Q: What does OFR2 give for hafnium molybdenum germanide (Hf10MoGe5) [C2/m] (closely spaced impurity pair) (remark: doubtful: it includes the strain energy of another functional's geometry)?
A: The pairwise interaction energy ΔE_int (positive = repulsive) is -0.531 eV.

Task: estimate the r²SCAN+rVV10 result for the neutral V_{Se} defect in NiO3Se [Pnma] (40 atoms per supercell) (remark: not the ground state; doubtful).
Answer: calculated largest energy gap near the Fermi level 0.584 eV

Task: estimate the optB88-vdW result for the neutral Ta_{W} defect in tantalum tungsten sulfide (TaWS4) [Pmmn] (24 atoms per supercell).
Answer: density of states N(E) averaged over approximately EF ± 0.4 eV 0.506 states/eV per atom

Q: What does PBEsol give for the (110) surface of Ta-Co-Ga compound TaCo2Ga [Fm-3m] (8.3 Å thick)?
A: The work function φ is 4.67 eV.

Q: What does HSE06 give for the neutral Ge_{Mn} defect in GeMn2S4 [Fd-3m] (28 atoms per supercell)?
A: The density of states N(E) averaged over approximately EF ± 0.4 eV is 0.073 states/eV per atom, the spin polarization near EF is -2.91 %, the net spin magnetisation per cell is 34.47 μ_B and the largest atomic spin magnetic moment is 4.503 μ_B.

Task: estimate the PET-OMat-S (machine-learned potential) result for the Ti-Ta-Co compound Ti6TaCo5 [Immm].
Answer: lowest Γ-point phonon frequency excluding acoustic modes (imaginary reported as negative) 110.9 cm-1

Task: estimate the HSE06 result for the neutral Ni_{Co} defect (next to 4 Co, 4 Mn and 4 Ni) in Mn-Co-Ni compound Mn2Co3Ni3 [P4mm] (32 atoms per supercell).
Answer: net spin magnetisation per cell 61.88 μ_B and largest atomic spin magnetic moment 3.875 μ_B

Task: estimate the r²SCAN+rVV10 result for the Sn_{Al} defect in aluminum germanide (Al6Ge5) [R-3c] (1-in-24 replacement).
Answer: energy of substitution 1.02 eV

Task: estimate the PBEsol result for the neutral V_{P} defect (site 6 of 6) in AlIn3NP3 [Cm] (48-atom supercell, elemental reference states).
Answer: E_f 1.80 eV

Task: estimate the r²SCAN+SOC result for the neutral N_{i} defect in Ti-In compound Ti5In3 [P63/mcm] (32-atom supercell, In-rich conditions).
Answer: E_f -4.36 eV

Q: What does r2SCAN give for the (100) surface of yttrium iridium oxide (Y3IrO) [Cmcm] (7.3 Å thick)?
A: The specific surface energy is 1.16 J/m2.

Q: What does HISS+SOC give for the (100) surface of CaBiO2I [I4mm] (6.0 Å film)?
A: The electron affinity (EA) is 3.40 eV.

Q: What does PBEsol give for TaSn2S6 [C2/m]?
A: The density of states N(E) averaged over approximately EF ± 0.2 eV is 0.185 states/eV per atom.

Q: What does PBEsol give for hexagonal N3U2?
A: The E_f is -1.41 eV/atom.
Experimentally, N3U2 (Ia-3) has a formation enthalpy of -169.4 kcal/mol, or -1.469 eV/atom (298 K, dissociation pressure).

Q: What does revTPSS give for a neutral Mg vacancy in MgScNi4 [F-43m] (24-atom cell)?
A: The density of states N(E) averaged over approximately EF ± 0.4 eV is 0.861 states/eV per atom.

Q: What does HISS give for the (11-20) surface of LaCo2 [P6/mmm] (3.9 Å film) (remark: doubtful: it includes the strain energy of another functional's geometry)?
A: The specific surface energy is 0.74 J/m2.